## monoclinic Au2PdSn4 in C2/m, (1 1 0) surface, 7.8 Å film
MACE-MPA-0 (machine-learned potential) results
surface energy per unit area: 0.53 J/m^2

## tetragonal CaRu4Y5 in P4/mmm, (1 1 0) surface, 9.6 Å film
r2SCAN meta-GGA results
surface energy per unit area: 1.36 J/m^2

## trigonal BLa2Pd6 in P-3m1, (0001) surface, 15.9 Å film
GAM results
remark: doubtful: it includes the strain energy of another functional's geometry
surface energy per unit area: 0.75 J/m^2

## Y2CoAg in P4/mmm, (110) surface, 7.1 Å film
HSE06 hybrid DFT results
remark: doubtful: it includes the strain energy of another functional's geometry
surface energy per unit area: 1.17 J/m^2

## tetragonal CoGa4Rh3 in P4/mmm, (1 1 0) surface, 4.2 Å film
DFT (PBEsol) results
surface energy per unit area: 1.74 J/m^2

## hexagonal BaSbTl in P6_3mc, (10-10) surface, 12.6 Å film
HSE06 hybrid DFT results
remark: doubtful: it includes the strain energy of another functional's geometry
surface energy per unit area: 0.64 J/m^2

## Co6Pd in I4/mmm, (100) surface, 3.8 Å film
r2SCAN meta-GGA results
surface energy per unit area: 2.39 J/m^2

## cubic MoPtTiV in F-43m, (1 1 0) surface, 6.5 Å film
PET-MAD-S 1.6 (machine-learned potential) results
surface energy per unit area: 2.55 J/m^2

## tetragonal Po3Ra in P4/mbm, (1 0 0) surface, 12.3 Å film
PET-MAD-S 1.6 (machine-learned potential) results
surface energy per unit area: 0.25 J/m^2

## orthorhombic LiNaTe in Pnma, (0 1 0) surface, 6.8 Å film
DFT-LDA results
surface energy per unit area: 0.50 J/m^2

## orthorhombic Po2Rb3Se2Ta in Fmm2, (1 1 0) surface, 17.0 Å film
HSE06 hybrid DFT results
surface energy per unit area: 0.14 J/m^2

## orthorhombic AlAs3BGa in Imm2, (1 0 0) surface, 5.6 Å film
DFT-LDA results
remark: doubtful: it includes the strain energy of another functional's geometry
surface energy per unit area: 0.94 J/m^2

## ZrNiAl-type LaPdSn, (10-10) surface, 6.6 Å film
rev-vdW-DF2 results
remark: doubtful: it includes the strain energy of another functional's geometry
surface energy per unit area: 1.21 J/m^2

## tetragonal PdTiZr in P4/mmm, (1 1 0) surface, 9.0 Å film
HSE06 hybrid DFT results
remark: doubtful: it includes the strain energy of another functional's geometry
surface energy per unit area: 1.89 J/m^2

## rhombohedral ordered Mg0.5Cd0.5Se in R-3m, (11-20) surface, 5.9 Å film
r2SCAN meta-GGA results
surface energy per unit area: 0.82 J/m^2

## monoclinic Ni2Si2TiW in P2_1/m, (0 1 0) surface, 9.0 Å film
DFT-LDA results
remark: doubtful: it includes the strain energy of another functional's geometry
surface energy per unit area: 2.98 J/m^2